Task: estimate the DFT code (PBEsol) result for TiN: the TiN(001) surface with 1 O, 1 Si, 2 Ti and 2 H added, and 1 N removed, structure 3f0317.
Answer: energy from the start -2.57 eV

Q: What does r2SCAN+rVV10 give for Cl2HgO2Pb2 (C2/m, #12)?
A: The formation energy is -1.21 eV per atom.

Q: What does r2SCAN+rVV10 give for Au3BiIn (Cc, #9)?
A: The formation energy is -0.05 eV per atom.

Q: What does r2SCAN+rVV10 give for LaNaSe4Si (P21, #4)?
A: The formation energy is -1.41 eV per atom.

Q: What does HSE06 hybrid DFT give for As2Si3 (C2/m, #12)?
A: The theoretical least direct gap is 0.47 eV.

Task: estimate the a learned potential, which relaxed it where DFT didn't result for O6SnTaY (P312, #149).
Answer: volume, as a learned potential alone relaxes it 12.90 Å³ per atom, formation energy, as a learned potential alone relaxes it -2.977 eV per atom and energy above rivals, as a learned potential alone relaxes it 103 meV per atom

Task: estimate the r2SCAN+rVV10 result for a (111)-oriented AuBaGaSr surface (F-43m, #216).
Answer: surface energy 0.62 J/m²

Q: What does r2SCAN meta-GGA give for Cu4Se3Tl (P4/mmm, #123)?
A: The theoretical band gap is 0.00 eV.

Task: estimate the r2SCAN meta-GGA result for MnSbTa (F-43m, #216).
Answer: volume 18.4 Å³ per atom

Q: What does r2SCAN+rVV10 give for Lu3S6Sb (C2/c, #15)?
A: The formation energy is -1.80 eV per atom.

Q: What does band alignment in G0W0 (on r2SCAN's bands) give for a (001)-oriented BiLiO2 surface (P4/nmm, #129)?
A: The ionisation energy by G0W0 is 5.01 eV and the electron affinity by G0W0 at the most stable face is 3.13 eV.

Task: estimate the r2SCAN+rVV10 result for O4PtSn (P21/c, #14).
Answer: density 9.19 g/cm³, energy above competing phases 14 meV/atom and cohesive energy 4.80 eV/atom

Q: What does r2SCAN+rVV10 give for CdClF (P4/nmm)?
A: The volume is 16.4 Å³ per atom.

Task: estimate the PBE+U result for Pd(100)|NiO|NiO|MgO at −0.7% strain.
Answer: work function 3.70 eV, ordering energy 91.0 meV and work of separation 0.815 J/m²

Q: What does r2SCAN meta-GGA give for BaLuPt2 (Pmn21, #31)?
A: The formation energy is -1.08 eV per atom.

Task: estimate the PET-MAD result for the (001) surface of ZrGeSb (P4/nmm).
Answer: adsorption energy of whole NH3 by a learned potential, which relaxed the structures -0.63 eV

Q: What does r2SCAN meta-GGA give for a (10-10)-oriented AlCu2Ga2 surface (P-3m1, #164)?
A: The surface energy is 1.04 J/m².

Task: estimate the VASP (PBEsol with hybrid band edges) result for GeSi alloy (Si content: 45%, Al concentration: 10^17.8/cm³, growth: 600 °C in 10^−1 bar hydrogen, post-growth anneal: 300 °C).
Answer: log10 of the holes per cm³ 17.74, acceptor level 0.0185 eV and supersaturation -0.427 eV

Task: estimate the r2SCAN+rVV10 result for Lu2Te3 (R-3).
Answer: density 7.34 g/cm³, energy above competing phases 12 meV/atom and cohesive energy 4.88 eV/atom
Measurements on Lu2Te3 (Fddd) find a density of 7.8 g/cm³.

Q: What does r2SCAN+rVV10 give for a (001)-oriented ordered Hf0.5Zr0.5 surface (Pmma, #51)?
A: The surface energy is 2.06 J/m².

Task: estimate the GGA-PBE result for BiCaCsF6 (P21/m, #11).
Answer: formation energy -2.97 eV per atom

Task: estimate the RPBE result for a (11-20)-oriented Ge2Ru5TiV2 surface (R3m, #160) (remark: on (11−20), nearest to Ti and V).
Answer: barrier to splitting adsorbed N2 in RPBE 0.42 eV

Task: estimate the r2SCAN meta-GGA result for BiCl2I (C2/m, #12).
Answer: electronic permittivity by r2SCAN 4.56

Task: estimate the GGA-PBE result for a (20-21)-oriented LaSi2 surface (P6/mmm, #191).
Answer: surface energy 0.81 J/m²

Q: What does r2SCAN+rVV10 give for the (10-1) surface of WSiO5 (Cc) (remark: may be polar)?
A: The surface energy is 1.72 J/m².

Q: What does RPBE give for a (10-10)-oriented BiPt2Sb surface (P-6m2, #187)?
A: The adsorption energy of CH3 by RPBE is 0.77 eV.

Q: What does our DFT code (PBEsol) give for SiC: 4H-SiC with 2 N and 1 H added, and 3 C removed, in charge state +1, structure 0aa223?
A: The energy from the start is -2.24 eV.

Task: estimate the r2SCAN meta-GGA result for NbSbSi3Ti (Cmcm, #63).
Answer: volume 16.2 Å³ per atom

Task: estimate the VASP (PBEsol) result for Rh Σ5(310) with Be.
Answer: boundary energy 0.712 J/m², segregation energy -1.31 eV per solute, segregation energy of the least bound solute -1.31 eV and boundary expansion 0.525 Å

Q: What does VASP (PBEsol with hybrid band edges) give for GaSb, doped with 10^20.4 cm⁻³ Zn, grown at 700 °C with anion share 1?
A: The log10 of the holes per cm³ is 20.39, the acceptor level is 0.0107 eV, the log10 of the solubility per cm³ is 20.52 and the supersaturation is -0.0768 eV.

Task: estimate the VASP (RPBE) result for Os(0001) at 400 °C and 100 Pa (remark: counted from water less hydrogen).
Answer: energy of adsorbed O 0.07 eV

Task: estimate the r2SCAN meta-GGA result for hydrogen in an interstitial position in La3Ni4 (R-3m, #166).
Answer: binding energy of one added H atom 0.81 eV, volume that one added H atom takes up -3.1 Å³ and change of the cell's net moment with one H atom added 1.75 μB